Simulation summary

Al2Si2S5O [Cm] / HSE06 / highest zone-centre vibration of the computed cell: 756.5 cm⁻¹ / energy of mixing from AlSiO3 and AlSiS3 in the P-31m structure: 74.16 meV/atom
tetragonal tungsten trioxide [P4/ncc], -2% (001) biaxial strain / HSE06 / highest zone-centre vibration of the computed cell: 1112 cm⁻¹ / energy relative to the unstrained cell: 4.991 meV/atom / mean in-plane stress, positive in tension: -3.273 GPa
Cs2N3I [P4/mbm] / r2SCAN / highest zone-centre vibration of the computed cell: 2092 cm⁻¹
ordered LaAlSe0.5S1.5 [Cm] / HSE06 / highest zone-centre vibration of the computed cell: 392.6 cm⁻¹ / energy of mixing from LaAlSe2 and LaAlS2 in the Pm structure: 21.42 meV/atom
InSe [I4/mcm] / r2SCAN / highest zone-centre vibration of the computed cell: 233.9 cm⁻¹
ordered ZnMo0.5W0.5S4 [P2] / r2SCAN+rVV10 / highest zone-centre vibration of the computed cell: 455.4 cm⁻¹ / energy of mixing from ZnMoS4 and ZnWS4 in the P2/c structure: -0.130 meV/atom
Mg2CdS3 [Cc] / r2SCAN / highest zone-centre vibration of the computed cell: 348.8 cm⁻¹
InAl4AsPSb3 [Cm] / LC-ωPBE / highest zone-centre vibration of the computed cell: 433.0 cm⁻¹
ordered Cs0.25Rb0.25K0.5CdAs [C2/m] / GAM / highest zone-centre vibration of the computed cell: 167.6 cm⁻¹
AgCsSi2 [P4_2/mmc] / r2SCAN / highest zone-centre vibration of the computed cell: 710.2 cm⁻¹
LaSi2Sb [P4/mmm] / PBEsol / highest zone-centre vibration of the computed cell: 235.7 cm⁻¹
Ga4N2AsSb [Pmm2] / PET-MAD-S 1.6 (machine-learned potential) / highest zone-centre vibration of the computed cell: 603.1 cm⁻¹
Zn6S2Te3Se [P1] / PBEsol / highest zone-centre vibration of the computed cell: 303.9 cm⁻¹ / energy of mixing from Zn3SSe2 and Zn3STe2 in the Cc structure: 6.984 meV/atom / hole mass (harmonic mean over directions): 0.254 m_e
Zn3AgKSO3 [Cm] / r2SCAN / highest zone-centre vibration of the computed cell: 628.6 cm⁻¹
K2PtCl6-type rubidium hexachlorotitanate / r2SCAN / highest zone-centre vibration of the computed cell: 329.5 cm⁻¹
Te2P2Se [C2/m] / PET-OMAD-S+D3(BJ) (machine-learned potential) / highest zone-centre vibration of the computed cell: 325.2 cm⁻¹
CsNbO3 (cesium niobate) [R3m] / r2SCAN / highest zone-centre vibration of the computed cell: 844.2 cm⁻¹
RuPtO4 [Cmmm] / HSE06 (remark: doubtful) / highest zone-centre vibration of the computed cell: 797.5 cm⁻¹
Co3Ge [Pm-3m] / r2SCAN (remark: doubtful) / highest zone-centre vibration of the computed cell: 282.9 cm⁻¹
FrNaSe [P4/nmm] / r2SCAN / highest zone-centre vibration of the computed cell: 197.9 cm⁻¹
VBr2 (vanadium(II) bromide) [P-3m1] / rVV10 / highest zone-centre vibration of the computed cell: 244.2 cm⁻¹ / largest spin moment on one atom: 2.686 μB
LiCu2VS4 [P-42m] / PBEsol / highest zone-centre vibration of the computed cell: 476.9 cm⁻¹ / shear modulus (Hill average): 14.36 GPa / Young's modulus (Hill average): 36.95 GPa / elastic constant C11: 93.26 GPa / elastic constant C12: 16.38 GPa / elastic constant C13: 6.45 GPa
InGaP2 [Cmmm] / PBEsol / highest zone-centre vibration of the computed cell: 374.7 cm⁻¹ / energy of mixing from GaP and InP in the P42/mnm structure: 15.00 meV/atom
normal spinel Mg2SnO4 [Fd-3m] / PBEsol / highest zone-centre vibration of the computed cell: 699.8 cm⁻¹
spinel cadmium indate [Fd-3m] / r2SCAN / highest zone-centre vibration of the computed cell: 601.8 cm⁻¹
CdHg3Te2Se2 [C2] / SOGGA / highest zone-centre vibration of the computed cell: 182.5 cm⁻¹ / energy of mixing from CdHg3Se4 and CdHg3Te4 in the I-42m structure: 4.993 meV/atom
CdSiAsN [I2_12_12_1] / PET-OMat-S (machine-learned potential) / highest zone-centre vibration of the computed cell: 899.6 cm⁻¹
Ga2Al2GeSb2Te [C2] / HSE06 / highest zone-centre vibration of the computed cell: 358.0 cm⁻¹ / energy of mixing from Ga4GeSb2Te and Al4GeSb2Te in the I-42m structure: 1.271 meV/atom
ordered Zn0.25Cd0.75Te [P-43m] / r2SCAN / highest zone-centre vibration of the computed cell: 160.0 cm⁻¹ / energy of mixing from CdTe and ZnTe in the F-43m structure: 7.973 meV/atom
1T-platinum disulfide / LDA (remark: doubtful: it relaxed to a cell whose proportions differ from the given one's by over 8%) / highest zone-centre vibration of the computed cell: 369.2 cm⁻¹
Ag2BaSiSeS3 [Cm] / HSE06 / highest zone-centre vibration of the computed cell: 522.3 cm⁻¹ / energy of mixing from BaAg2SiSe4 and BaAg2SiS4 in the I-42m structure: 3.787 meV/atom
ordered Ba0.5Sr0.5AlGaO4 [P-3] / r2SCAN+D4 / highest zone-centre vibration of the computed cell: 912.6 cm⁻¹